Calculations on CeIrSi3 (space group I4mm) (on the lattice of LuIrSi3) with PBEsol yield a density of states N(E) averaged over approximately E_F ± 0.2 eV of 1.071 states/eV per atom.
Calculations on RhRuSrAs2 (space group I-4m2) with PBEsol yield a mass density of 7.574 g/cm3, a mean distance to the closest neighbouring atom of 2.597 Å, a length of lattice vector a of 4.069 Å, a unit-cell parameter c of 11.69 Å and a mean distance d_avg of the 16 nearest atoms from the Sr site of 3.429 Å.
With HSE06, we obtain for La2Ni3Sn (space group P-6m2) (on the lattice of La2Ni3Ge) a computed electronic band gap of 0.0 eV.
Calculations on ordered Hf0.75Zr0.25Se1.25Te0.75 (space group P3m1) with r2SCAN+rVV10 yield a volume of 27 Å³ per atom.